Calculated properties

1. MgLaNi4 in F-43m: DFT-LDA electronic DOS in a window of about ±0.4 eV centered on the Fermi energy 0.896 states/eV per atom
2. HfTa2Si2 in P4/mbm: r2SCAN meta-GGA electronic DOS in a window of about ±0.4 eV centered on the Fermi energy 0.260 states/eV per atom, shear modulus (VRH average) 133.5 GPa, E_VRH 327.8 GPa, single-crystal elastic constant C11 398.1 GPa, single-crystal elastic constant C12 91.26 GPa, single-crystal elastic constant C13 123.0 GPa
3. CaMgSc2Zn4 in R-3m, neutral scandium-on-zinc antisite defect (next to 3 Ca, 1 Mg, 4 Sc and 6 Zn), periodic cell with 32 atoms: HSE06 hybrid DFT electronic DOS in a window of about ±0.4 eV centered on the Fermi energy 0.471 states/eV per atom
4. BaPtZn in P63/mmc, rubidium-for-barium substitution, 1-in-8 replacement: HSE06 hybrid DFT (remark: doubtful) electronic DOS in a window of about ±0.4 eV centered on the Fermi energy 0.280 states/eV per atom
5. MgCoNi2C in P4/mmm, neutral carbon vacancy, periodic cell with 30 atoms: HSE06 hybrid DFT electronic DOS in a window of about ±0.4 eV centered on the Fermi energy 0.265 states/eV per atom
6. YNbAsO in P4/nmm: DFT-LDA electronic DOS in a window of about ±0.4 eV centered on the Fermi energy 0.423 states/eV per atom
7. Fe6B2Ge in Immm, aluminum-for-boron substitution (next to 1 B and 8 Fe), 1-in-8 replacement: DFT (PBEsol) electronic DOS in a window of about ±0.4 eV centered on the Fermi energy 0.919 states/eV per atom, spin polarization near the Fermi level -31.82 %, net μ_spin per cell 40.62 Bohr magnetons, maximum local spin moment 2.129 Bohr magnetons
8. Sc4IrCu2In in C2/m: HSE06 hybrid DFT electronic DOS in a window of about ±0.4 eV centered on the Fermi energy 0.485 states/eV per atom
9. Ge9Si2C in P3m1, neutral germanium vacancy (site 2 of 9), periodic cell with 48 atoms: r2SCAN+rVV10 electronic DOS in a window of about ±0.4 eV centered on the Fermi energy 0.145 states/eV per atom
10. Ti4AgC3 in P63/mmc, boron-for-carbon substitution (site 2 of 2), 5.56% B substitution: DFT (PBEsol) electronic DOS in a window of about ±0.4 eV centered on the Fermi energy 0.472 states/eV per atom
11. NbCo3 in P3m1, neutral cobalt vacancy (site 5 of 5), periodic cell with 36 atoms: r2SCAN meta-GGA (remark: not the ground state) electronic DOS in a window of about ±0.4 eV centered on the Fermi energy 1.119 states/eV per atom, spin polarization near the Fermi level -29.81 %, net μ_spin per cell 41.47 Bohr magnetons, maximum local spin moment 1.810 Bohr magnetons
12. HfTiMoSi6 in P2, silver-for-titanium substitution, 1-in-4 replacement: HSE06 hybrid DFT electronic DOS in a window of about ±0.4 eV centered on the Fermi energy 0.244 states/eV per atom
13. rock-salt CdSe, bismuth-for-cadmium substitution, 1-in-16 replacement: mBEEF electronic DOS in a window of about ±0.4 eV centered on the Fermi energy 0.093 states/eV per atom
14. Y8GaGe3Te4 in R-3m, neutral Te-on-Y antisite (next to 3 Ge and 3 Te), 32-atom cell: HSE06 hybrid DFT electronic DOS in a window of about ±0.4 eV centered on the Fermi energy 0.292 states/eV per atom
15. A15 V3Pd in Pm-3n, Ag substituting for V, 1 in 24: DFT (PBEsol) electronic DOS in a window of about ±0.4 eV centered on the Fermi energy 1.216 states/eV per atom
16. HfMn8Al3 in P3m1, tin-for-aluminum substitution (next to 3 Al, 1 Hf and 12 Mn), 1-in-9 replacement: DFT (PBEsol) electronic DOS in a window of about ±0.4 eV centered on the Fermi energy 1.042 states/eV per atom, spin polarization near the Fermi level 2.10 %, net μ_spin per cell 2.131 Bohr magnetons, maximum local spin moment 0.906 Bohr magnetons
17. Mg3Y3Pt2Al in P31m, La substituting for Y, 1 in 9: HSE06 hybrid DFT electronic DOS in a window of about ±0.4 eV centered on the Fermi energy 0.570 states/eV per atom
18. Ta2Si in I4/mcm, lutetium-for-tantalum substitution, 1-in-16 replacement: SOGGA11 electronic DOS in a window of about ±0.4 eV centered on the Fermi energy 0.602 states/eV per atom
19. HfZrMoGe2 in Cmmm: v2-sregTM electronic DOS in a window of about ±0.4 eV centered on the Fermi energy 0.353 states/eV per atom
20. Ba2AgO3 in Immm, carbon-for-oxygen substitution (next to 2 Ag), 1-in-15 replacement: r2SCAN+D3(BJ) electronic DOS in a window of about ±0.4 eV centered on the Fermi energy 0.247 states/eV per atom
21. D024 TiPt3: HSEsol electronic DOS in a window of about ±0.4 eV centered on the Fermi energy 0.249 states/eV per atom
22. Sr2Ca3LaTe6 in C2/m: v2-sregTM electronic DOS in a window of about ±0.4 eV centered on the Fermi energy 0.278 states/eV per atom
23. TiNb4WC4 in P-1, Sc substituting for Ti, 1 in 4: HSE06 hybrid DFT electronic DOS in a window of about ±0.4 eV centered on the Fermi energy 0.288 states/eV per atom
24. WMn2 in Fd-3m, chromium-for-manganese substitution, 1-in-16 replacement: r2SCAN+rVV10 electronic DOS in a window of about ±0.4 eV centered on the Fermi energy 1.189 states/eV per atom